Computed values

gas-phase ion-pair formation e⁻ + AsMe2(SMe) → AsMe2⁺ + SMe⁻ + e⁻; ωB97M-V//ωB97X-D3(BJ) (remark: not checked against measurements); thermochemical threshold energy at 0 K 8.55 eV
gas-phase dissociative ionization e⁻ + SiHEt2 → SiEt2 + H⁺ + 2 e⁻; B2GP-PLYP-D3(BJ)//ωB97X-D3(BJ) (remark: not checked against measurements); thermochemical threshold energy at 0 K 16.38 eV
the gas-phase ion-pair formation e⁻ + La(OH) → La⁺ + OH⁻ + e⁻; B2GP-PLYP-D3(BJ)//ωB97X-D3(BJ) (remark: not checked against measurements; an atom's spin-orbit lowering may be too small); thermochemical threshold energy at 0 K 9.26 eV
gas-phase ion-pair formation e⁻ + Co(CO)(NO)(NCMe) → Co(CO)(NCMe)⁺ + NO⁻ + e⁻, NCMe: acetonitrile; B2GP-PLYP-D3(BJ)//ωB97X-D3(BJ) (remark: not checked against measurements); thermochemical threshold energy at 0 K 6.92 eV
gas-phase DEA process e⁻ + Ru(NH2) → Ru + NH2⁻; r²SCAN-D4//ωB97X-D3(BJ) (remark: not checked against measurements; an atom's spin-orbit lowering may be too small); thermochemical threshold energy at 0 K 2.16 eV
gas-phase dissociative ionization e⁻ + AlH(SMe) → AlH⁺ + SMe + 2 e⁻; ωB97M-V//ωB97X-D3(BJ) (remark: not checked against measurements); thermochemical threshold energy at 0 K 10.43 eV
gas-phase negative ion formation via e⁻ + NiF3 → NiF2⁻ + F; B2GP-PLYP-D3(BJ)//ωB97X-D3(BJ) (remark: not checked against measurements; an electronic state is unsure; spin-contaminated); thermochemical threshold energy at 0 K -0.57 eV
gas-phase dissociative ionization e⁻ + Pd(acac) → Pd⁺ + acac + 2 e⁻, acac: acetylacetonato; ωB97M-V//ωB97X-D3(BJ) (remark: not checked against measurements); thermochemical threshold energy at 0 K 10.67 eV
gas-phase ion-pair formation e⁻ + EtCOMe → CH3C(O)CH2⁺ (rearranged) + CH3⁻ + e⁻, parent molecule: 2-butanone; B2GP-PLYP-D3(BJ)//ωB97X-D3(BJ) (remark: not checked against measurements); thermochemical threshold energy at 0 K 10.23 eV
dissociative electron capture by gaseous WCl5(AsH3) to give WCl4(AsH3) + Cl⁻; PBE0-D3(BJ)//ωB97X-D3(BJ) (remark: not checked against measurements); thermochemical threshold energy at 0 K -0.85 eV
electron-attachment-induced CO loss from gas-phase Fe(CO)2(NO) giving Fe(CO)(NO)⁻; PBE0-D3(BJ)//ωB97X-D3(BJ) (remark: not checked against measurements); thermochemical threshold energy at 0 K 0.12 eV
dissociative electron capture by gaseous C2F5CH2OH to give CF3CF2CHOH + H⁻, parent molecule: 2,2,3,3,3-pentafluoro-1-propanol; ωB97M-V//ωB97X-D3(BJ) (remark: not checked against measurements); thermochemical threshold energy at 0 K 3.23 eV